First-principles data

formula & symmetry & lab value & theory & electrical resistivity at 300 K [μΩ cm] \\
\hline
tetragonal La1 Mg1 Si2 & I41/amd & - & r2SCAN & 28.0 \\
alpha-molybdenum monoboride & - & resistivity = 45 μΩ cm (α, tetragonal) & r2SCAN & 13.0 \\
rhombohedral Bi2 Sb1 Te1 & R-3m & - & PBEsol+SOC & 21.0 \\
cubic Rh7 Sb6 Tb4 & Im-3m & - & r2SCAN & 87.0 \\